r2SCAN+rVV10 run on Ba3N2OZn [P4/mmm] finished: enthalpy of formation = -1.27 eV atom⁻¹
r2SCANh run on beta-zirconium(IV) molybdate finished: enthalpy of formation = -2.52 eV atom⁻¹
r2SCAN meta-GGA run on Ag2MgGeTe4 [I-4] finished: enthalpy of formation = -0.33 eV atom⁻¹
r2SCAN+rVV10 run on O6Se2Te [P21/c] finished: enthalpy of formation = -0.82 eV atom⁻¹